underdense amorphous InGaZnO4 of density 5.53 g/cm³, O atom (bonded to 1 In, 1 Ga and 2 Zn; 2.93 Å from the defect) at interstitial H (charge -1; as a hydroxyl; nearest metals Ga at 2.4 Å, Zn at 2.5 Å, In at 3.1 Å, Ga at 3.4 Å and Zn at 3.6 Å); r²SCAN (remark: not checked against measurements; a learned potential made the glass; metals trap two of the electrons, and in HSE06 such forms are almost never as stable as charge +1; includes a lasting rearrangement of the glass; without the cell's charged background, about 0.2 eV higher per unit of positive charge; with the core hole its sign may differ); O 1s BE shift (initial state only) vs. mean O BE of the defect-free film -0.26 eV; initial-state chemical shift of the O 1s XPS binding energy from the same atom's defect-free value 0.11 eV